Calculated properties

With r2SCAN on HSE06 geometries, we obtain for a vacant boron site in hexagonal BN (at the measured lattice, charge -2, spin 1/2, about Cs symmetry, nucleus: B with 3 N at 1.44 to 1.46 Å, 3.8 Å from the atom with the most spin, mean of 2 alike) (remark: in a test radical the isotropic part was over 25% off the all-electron value) a ¹¹B isotropic HFCC of 5.37 MHz and a dipolar hyperfine coupling T of ¹¹B (A∥ = a_iso + 2T) of 0.77 MHz.